Computed values

crystal  space group  observed  functional  calculated band gap Eg [eV]
PbGd15O24  P1, triclinic  -  DFT-HSE06  2.56
IrSiTe  P2_1/c, monoclinic  -  DD-r²SCANH with spin-orbit coupling  1.40
In2O3  R-3  In2O3 (cubic, Ia-3): band gap 2.8 eV  DFT-HSE06  2.58
SnSO4  Pnma, orthorhombic  -  DFT-r2SCAN  4.71